DFT results

crystal; space group; system; functional; remark; result
Ta substituting for Co at the coincidence interface of Si-terminated CoSi2(111) with Ta-terminated WC-type TaN(0001); -; one solute atom per 0.86 nm², matched at 7:12 surface cells, rotated by 10.9°, TaN strained by -2.2% and -2.2%; RPBE; "the same calculation in r2SCAN missed its lab check; an idealized interface, with no sites tried inside the TaN; the conductor would break within itself first"; Rice-Wang embrittlement energy per solute atom, signed negative for embrittlers and positive for cohesion enhancers, solute ending up on the TaN fracture surface 2.28 eV
Q³ α-cristobalite SiO2(101) surface (4.9 SiOH nm⁻²); -; "band of the Si-O stretch of OH bonded to Si (the higher in wavenumber of 2 such; 3 modes per cell) at the reacting site after the step O-SiMe3* + Sn(NMe2)4 → O-Sn(NMe2)3* + SiMe3(NMe2) (earlier: SiMe3(NMe2) binds at O-H and loses NMe2 as HNMe2), 1.6 nm² cell"; PBEsol; "not checked against measurements; the product may have lower forms; rough, from few k-points"; IR intensity per cell summed over both in-plane directions 150 km/mol
a free-standing (110) film of 6 cation layers cut from rutile (P42/mnm) TiO2; -; 2×1 cell, bare, doped with 1 Ge for Ti per 38 Å² cell, dopants in the second cation layer; LDA on r2SCAN+rVV10 geometries; the same calculation in r2SCAN+rVV10 missed its lab check; ΔE_seg(Ge) relative to the middle of the film, < 0 if favorable -0.018 eV per Ge
non-crystalline Ga-Zn oxide of metal composition Ga:Zn = 5:1; -; "Ga atom (bonded to 4 O; 2.62 Å from the defect) (the lower in shift of 2 such) at interstitial H (charge -1; as H on metal; nearest metals Zn at 1.7 Å, Ga at 1.7 Å, Ga at 2.6 Å, Ga at 2.6 Å and Ga at 3.3 Å)"; r2SCAN; "not checked against measurements; a learned potential made the glass; usually not the lowest form at this charge; without the cell's charged background, about 0.2 eV higher per unit of positive charge; with the core hole its sign may differ"; "initial-state gallium 1s core-electron binding energy minus its mean value in the film without defects -0.01 eV; initial-state ΔBE(Ga 1s) vs. the same atom without the defect -0.04 eV"
WSi2; I4/mmm; Os on W's site, rich limits set by the pure elements or spontaneous vacancies, ignoring other compounds; optB86b-vdW on r2SCAN geometries; "not checked against measurements; may not be converged with the cell's size"; "solution energy of Os under W-rich conditions, relative to bulk Os 0.81 eV; solution energy of Os under Si-rich conditions, relative to bulk Os -0.11 eV"
fluorinated β-Ga2O3(010), with 11.6 F per nm²; -; ligand transfer F* + PCl3 → Cl* + PFCl2, which hands Cl to a top Ga atom (originally bonded to 3 F and 2 O), 1.37 nm² cell; RPBE//r2SCAN+rVV10; "r2SCAN+rVV10 missed its lab check on barriers; a more strongly bound state lies off this path; the surface is metastable, as it has a lower form"; effective barrier including desorption, defined as the largest rise from any state to a later state 1.06 eV
a parallel bilayer of CdCl2 on GaSe in AbbA CaB stacking; -; sites lettered from the bottom, anions in capitals, strained to a common lattice; optB86b-vdW; not checked against measurements; "out-of-plane potential difference (top minus bottom, in vacuum) 48.2 mV; rigid-layer shear mode frequency 14.9 cm^-1; interlayer breathing mode of rigid layers 28.3 cm^-1"
wurtzite GaN; P63mc; S on N's site next to a vacancy of N, in its lowest form at each charge; HSE06; "the pair may not be bound; not checked against measurements"; "trap level E_t − E_v (2+/+) 2.41 eV; ∂(ε(+2/+1) − E_VBM)/∂P -10 meV/GPa; ∂(E_CBM − ε(+2/+1))/∂P 48 meV/GPa"
R-type (parallel) bilayer GaS sliding from the AbbA BccB state to the AbbA CaaC state; -; under a vertical pressure of 2 GPa, sites lettered from the bottom, anions in capitals; LDA; not checked against measurements; "2D elastic stiffness constant C11 of the monolayer 94.0 N/m; 2D elastic stiffness constant C12 of the monolayer 22.5 N/m"
Si-N bond breaking by H2O (aqueous, Si3N4 cluster model Si(NH2)2(OH)-NHSiH3); -; 4 further explicit waters, in pure water, associative path; ωB97M-V/SMD//B3LYP-D4; this method missed its lab check; "ΔE(IM3, adduct) relative to separated reactants -36.0 kJ mol⁻¹; electronic energy of TS4 (H transfer) relative to the separated reactants -30.5 kJ mol⁻¹; electronic energy of the fourth intermediate (an adduct) with respect to the isolated reactants -56.9 kJ mol⁻¹; electronic energy of the fifth transition state (Si–N bond breaking) relative to the isolated reactants -49.8 kJ mol⁻¹; electronic energy of the product complex relative to the isolated reactants -109.1 kJ mol⁻¹"
WC; P-6m2; WC-type structure, in shear on (11-22) along [11-2-3], other stresses relaxed; r2SCAN; -; "shortest W–C bond length at peak stress among bonds present in the unstrained crystal 2.13 Å; longest W-C distance at maximum stress among pairs that are neighbours in the undeformed lattice 2.41 Å"
reaction Hf(CH3O)(MeCp)2(CH3)(NH2)* + H* → Hf(CH3O)(MeCp)2(NH2)* + CH4* on Hf/N-terminated HfN(100); -; -; harmonic transition-state theory on r2SCAN+rVV10//rev-vdW-DF2; "the same calculation in rev-vdW-DF2 missed its lab check on barriers; a lower path, on which other bonds change too, may exist; further bonds break past the saddle"; "log10 of the forward rate constant in s⁻¹ at 200 °C, per site at unit coverages -10.8; log10 of the forward rate constant in s⁻¹ at 300 °C, per site at unit coverages -6.6; log10 of the forward rate constant in s⁻¹ at 400 °C, per site at unit coverages -3.7; base-10 logarithm of the per-site reverse rate constant in s⁻¹ at 300 °C and unit coverages -13.0"
monoclinic HfO2; P2_1/c; S–Ca complex (SO–CaHf), in its lowest form at each charge; DD-r2SCAN; not checked against measurements; "lowest principal value of the force dipole tensor at defect charge q = 0 (positive when it dilates the crystal) 14.1 eV; intermediate eigenvalue of the elastic dipole tensor in charge state 0 (positive for lattice expansion) 19.5 eV; P_1 in the 0 charge state (elastic dipole principal values ordered P_1 ≥ P_2 ≥ P_3, positive for dilatation of the crystal) 32.8 eV"
Si-I; -; Co–Zn complex (Co_i–Zn_Si), charge -1, spin 1, about C3v symmetry, nucleus: Si with 4 Si at 2.35 to 2.36 Å, 4.53 Å from the atom with the most spin, mean of 3 alike; DD-PBE0 on HSE06 geometries; the isotropic part lacks core polarization; "Si-29 contact hyperfine constant -4.31 MHz; anisotropic part b of the silicon-29 hyperfine interaction (where A∥ = a + 2b) -0.50 MHz"
amorphous Hf2Si2O5N2; -; reaction Si-N + HBr → Si-Br + H-N of one molecule with one Si-N bond, at one 1.75 Å bond picked for a low transition state and as typical, with the attacked Si bonded to 2 O and 2 N, and the leaving N to 3 Si at angles of 110° and 120° to the bond; rev-vdW-DF2 on r2SCAN+rVV10 geometries; "not checked against measurements; a learned potential made the glass; other bonds change too; the search is unsure in glasses with a metal"; pre-reactive complex energy relative to the separated reactants (free molecule and empty glass) 1.51 eV
non-crystalline Ga-Zn oxide of metal composition Ga:Zn = 1:2; -; "O atom (bonded to 1 Ga and 2 Zn; to 2 Ga and 1 Zn without the defect; 2.31 Å from the defect) at interstitial H (charge -1; as a hydroxyl; nearest metals Ga at 2.4 Å, Zn at 2.4 Å, Zn at 2.5 Å, Zn at 2.6 Å and Zn at 2.7 Å)"; HSE06 on r2SCAN geometries; "such values missed their lab check; a learned potential made the glass; metals trap two of the electrons, and in HSE06 such forms are almost never as stable as charge +1"; ¹⁷O QCC (C_Q) 5.08 MHz